Within r2SCAN, Mn on Si's site in MoSi2 (I4/mmm) (remark: not checked against measurements) is found to have a defect formation energy relative to the lowest-energy Mn site at the Mo-rich limit where a native defect becomes spontaneous of 0.00 eV, a defect formation energy relative to the lowest-energy Mn site at the Si-rich limit where a native defect becomes spontaneous of 5.26 eV and a formation energy above that of the most favorable Mn site, for chemical potentials at the middle of their allowed range of 0.83 eV.